Calculated properties

Formula  Symmetry  System  Method  Result
Sr2Ag2In  P4/mbm  (101) surface, 9.4 Å film  HSE06  electronic DOS in a window of about ±0.2 eV centered on the Fermi energy 0.521 states/eV per atom
Zr-Pd-In compound ZrPd14In  P4/mmm  neutral palladium monovacancy (site 5 of 5), 32-atom cell  r2SCAN+SOC  electronic DOS in a window of about ±0.4 eV centered on the Fermi energy 0.929 states/eV per atom